Calculated properties

[rev-vdW-DF2] adsorbed Ti(N(CH3)2) on TiN(100) with mixed N/Ti termination: shortest Ti-N distance (adsorbate Ti, surface N) = 1.88 angstrom, shortest titanium-titanium bond from adsorbate to surface = 2.81 angstrom, shortest N-Ti distance (adsorbate N, surface Ti) = 2.31 angstrom, d(Ti–N) in the adsorbate = 2.03 angstrom, longest C–N bond in the adsorbed species = 1.47 angstrom